* an O vacancy near the interface of orthorhombic Hf0.5Zr0.5O2(100) on amorphous SiO2, 1.8 Å into the orthorhombic Hf0.5Zr0.5O2 from interface 2, at a site bonded to 1 Hf + 2 Zr: HSE (remark: one site in one model; not converged with the cell's size; this method missed its lab check) (+2/+1) charge transition level above the VBM of orthorhombic Hf0.5Zr0.5O2 3.79 eV, transition level below conduction band of orthorhombic Hf0.5Zr0.5O2 (+2/+1) 1.78 eV, thermodynamic transition level ε(+2/+1) relative to the valence band maximum of amorphous SiO2 4.22 eV, trap level (+2/+1) below EC of a-SiO2 3.25 eV